Calculated properties

Compound	Space group	System	Theory	Result
Fe8Co2Si(100) surface	C2/m, monoclinic	film thickness 13.7 Å	HSEsol	density of states N(E) averaged over approximately E_F ± 0.2 eV 0.272 states/eV per atom; spin polarisation near the Fermi level -14.36 %; maximum spin magnetic moment on a single atom 3.231 μ_B
Si3CGe2	P3m1, trigonal	-	r2SCAN	density of states N(E) averaged over approximately E_F ± 0.2 eV 0.088 states/eV per atom
V2Mo	-	(110) film, about 11 Å thick, with Nb for the outermost V	BEEF-vdW	density of states N(E) averaged over approximately E_F ± 0.2 eV 0.849 states/eV per atom
BaCa2Mg	P4mm, tetragonal	-	r2SCAN	density of states N(E) averaged over approximately E_F ± 0.2 eV 1.074 states/eV per atom; mean magnitude of the group velocity on the Fermi surface 2.738 10⁵ m/s